Computed values

## vacuum-separated Hf₀.₅Zr₀.₅O₂ (101) slab containing 6 cation planes and constructed from the tetragonal structure (space group P42/nmc), indexed on a 3.6 × 3.6 × 5.2 Å cell, Hf and Zr in alternate planes, bare, doped with 1 Ti for Hf per 45 Å² cell, dopants in the second cation layer
one-shot HSE06 on r2SCAN+rVV10 orbitals and geometries results
remark: the same calculation in r2SCAN+rVV10 missed its lab check
segregation energy from the film's middle (negative if favorable): -0.133 eV per Ti

## unsupported 6-cation-layer (001) slab cleaved from ferroelectric o-ZrO₂ (Pca21), polar c axis, 1×2 cell, 2 OH⁻ on the P+ face, 2 H⁺ on the P− face and 1 Ti_Zr per 53 Å², Ti in the P+ surface cation layer
LDA on r2SCAN+rVV10 geometries results
remark: the same calculation in r2SCAN+rVV10 missed its lab check
segregation energy from the film's middle (negative if favorable): -0.965 eV per Ti